- Sc5RhAg4 (space group No. 123), hafnium at the scandium position (next to 8 Ag), substitution level 1/20: DFT-PBEsol substitution energy 0.8 eV
- Ba7Sr4Ca (space group P-3m1), La substituting for Sr (site 1 of 2), 1 in 16: optB88-vdW (remark: doubtful: it includes the strain energy of another functional's geometry) substitution energy 0.8 eV
- K2PbHgCl6 (space group No. 146), barium at the potassium position (site 2 of 2), substitution level 1/6: PET-OMat-S (machine-learned potential) (remark: doubtful: it relaxed to a cell whose proportions differ from the given one's by over 8%) substitution energy -2.0 eV
- Ca2SnO4 (space group No. 55), zirconium at the tin position, substitution level 1/4: SCAN+rVV10 (remark: doubtful: it includes the strain energy of another functional's geometry) substitution energy -5.4 eV
- Pd2In3 (space group No. 164), copper at the indium position (11-fold site), substitution level 1/18: hybrid DFT (HSE06) (remark: doubtful: it includes the strain energy of another functional's geometry) substitution energy 0.9 eV
- Rb2HfF6 (space group No. 164), calcium at the rubidium position, substitution level 1/6: WC (remark: doubtful: it includes the strain energy of another functional's geometry) substitution energy 1.2 eV
- SrV4O10 (space group P-1), Na substituting for V (site 2 of 4), 1 in 8: DFT (r2SCAN) (remark: doubtful) substitution energy 6.1 eV
- Mg7In2Ga2 (space group C2/m), Cd substituting for In, 1 in 6: DFT (LDA) (remark: doubtful: it includes the strain energy of another functional's geometry) substitution energy 0.0 eV
- Si4CGe3 (space group P3m1), B substituting for C, 1 in 4: DFT (r2SCAN) substitution energy -1.2 eV
- Al2O3 (space group No. 6), chlorine at the oxygen position (site 8 of 9), substitution level 1/18: DFT-PBEsol substitution energy 5.0 eV
- thortveitite-type In2Ge2O7 (space group C2/m), W substituting for In, 1 in 6: DFT-PBEsol (remark: doubtful) substitution energy 1.5 eV
- CuCr2Te4 (space group No. 141), gallium at the copper position, substitution level 1/4: DFT (LDA) (remark: doubtful: it includes the strain energy of another functional's geometry) substitution energy -0.3 eV
- Y4PtSe2S (space group No. 10), hafnium at the yttrium position (next to 2 Pt, 1 S and 3 Se), substitution level 1/16: mBEEF (remark: doubtful: it includes the strain energy of another functional's geometry) substitution energy 1.4 eV
- La4GeAs2 (space group No. 122), antimony at the arsenic position, substitution level 1/8: DFT-PBEsol substitution energy 0.6 eV
- Au9AgIn2 (space group No. 123), nickel at the gold position (site 2 of 4), substitution level 1/18: DFT-PBEsol substitution energy 0.2 eV
- Ge2Si5C (space group No. 8), boron at the silicon position (site 4 of 5), substitution level 1/30: r2SCAN+D3(BJ)-ATM+SOC (remark: doubtful: it includes the strain energy of another functional's geometry) substitution energy 1.7 eV
- Ba3Fe2SnO9 (space group No. 123), chromium at the iron position, substitution level 1/4: r2SCAN+rVV10 (remark: doubtful: it includes the strain energy of another functional's geometry) substitution energy -1.8 eV
- In3GaP4 (space group R3m), Sb substituting for P (site 4 of 8), 1 in 24: hybrid DFT (HSE06) substitution energy 0.8 eV
- NiSi (space group No. 59), carbon at the silicon position, substitution level 1/16: PET-OMAD-S (machine-learned potential) substitution energy 3.7 eV
- stannite Ag2CdGeSe4, magnesium at the silver position, substitution level 1/8: rev-vdW-DF2 (remark: doubtful: it includes the strain energy of another functional's geometry) substitution energy -1.8 eV
- triclinic CuWO4 (space group No. 2), rhodium at the copper position, substitution level 1/4: DFT-PBEsol (remark: not the ground state) substitution energy -0.4 eV
- GaAlTeS (space group P3m1), Sb substituting for Te, 1 in 9: DFT (LDA) (remark: doubtful: it includes the strain energy of another functional's geometry) substitution energy 1.2 eV
- Nb3Ir (space group Pm-3n), Li substituting for Nb, 1 in 24: r2SCAN+rVV10 (remark: doubtful) substitution energy 1.6 eV
- MgAg2In (space group No. 225), platinum at the silver position, substitution level 1/16: DFT (LDA) (remark: doubtful: it includes the strain energy of another functional's geometry) substitution energy -1.1 eV
- Bi3InS6 (space group Cm), Si substituting for Bi (site 3 of 3), 1 in 9: MS0 (remark: doubtful: it includes the strain energy of another functional's geometry) substitution energy 0.7 eV
- Ru2CoNiAl4 (space group No. 123), manganese at the ruthenium position (site 1 of 2), substitution level 1/8: DFT-PBEsol substitution energy 1.4 eV
- TiCoAs (space group No. 62), vanadium at the titanium position, substitution level 1/8: DFT-PBEsol substitution energy 1.2 eV
- monoclinic Nb6C5, tantalum at the niobium position (site 1 of 2), substitution level 1/18: hybrid DFT (HSE06) substitution energy -0.1 eV
- M-type LuTaO4, arsenic at the tantalum position, substitution level 1/4: DFT-PBEsol substitution energy 5.5 eV
- pyrite-type MgO2, rhenium at the magnesium position, substitution level 1/8: DFT-PBEsol (remark: doubtful) substitution energy 3.2 eV
- TiRh3 (space group No. 221), magnesium at the rhodium position, substitution level 1/24: r2SCAN+SOC (remark: doubtful: it includes the strain energy of another functional's geometry) substitution energy 0.5 eV
- Sr2LuBiO6 (space group No. 14), yttrium at the lutetium position, substitution level 1/4: DFT-PBEsol substitution energy 0.0 eV